Computed values

Compound	Symmetry	Case	Method	Remark	Result
tetragonal Co2ZrSi2	I4/mmm	In dopant on a Co site, with 25% indium	N12	-	density of electronic states g(E) within roughly 0.4 eV on either side of the Fermi level 0.559 states/eV per atom
(11-20)-oriented trigonal CoNiCu4 surface	P3m1	film 3.7 angstroms in thickness	AM05	-	density of electronic states g(E) within roughly 0.2 eV on either side of the Fermi level 0.832 states/eV per atom; spin polarisation of the electronic states near the Fermi level -57.71 %; largest atomic spin magnetic moment 1.924 Bohr magnetons
(100)-oriented tetragonal CaCoNiSi2 surface	I-4m2	film 7.7 angstroms in thickness	r2SCAN+rVV10	doubtful: the cells may differ in a second way, such as a distortion that only some of them made, so their differences needn't come from the stated change	specific surface energy 1.86 J m-2
orthorhombic CdZn6O7	Imm2	neutral O vacancy (site 3 of 4), 28-atom supercell, referenced to the pure elements	DFT-PBEsol	-	ΔEf 3.26 eV
monoclinic HfZr6N7	C2/m	neutral Zr vacancy (site 1 of 3), 28 atoms/cell	DFT-r2SCAN	-	mean radial shift ⟨Δr⟩ of the defect's first neighbours (negative if inward) 0.102 Å; maximum displacement of a host atom from its unrelaxed position 0.140 Å
hexagonal Mg3Ni2PdGa3	P-6	-	SevenNet-0 (machine-learned potential)	doubtful: it relaxed to a cell whose proportions differ from the given one's by over 8%	volume 15.7 A^3/atom
SrMg5	P4/mmm	K substituting for Sr, 1 in 9	DFT-HSE06	doubtful	density of electronic states g(E) within roughly 0.4 eV on either side of the Fermi level 0.387 states/eV per atom
GaAl2Sb3	P2	Pb substituting for Ga, 1 in 4	N12	doubtful: it includes the strain energy of another functional's geometry	substitutional energy 1.18 eV